Calculated properties

SCAN predicts that Y3ScRh4Te4 (P-43m) (remark: doubtful: it includes the strain energy of another functional's geometry) has a mixing enthalpy with respect to F-43m ScRhTe and F-43m YRhTe of 8.183 meV per atom.

SCAN predicts that YSc3Rh4Te4 (P-43m) (remark: doubtful: it includes the strain energy of another functional's geometry) has a mixing enthalpy with respect to F-43m ScRhTe and F-43m YRhTe of 8.131 meV per atom.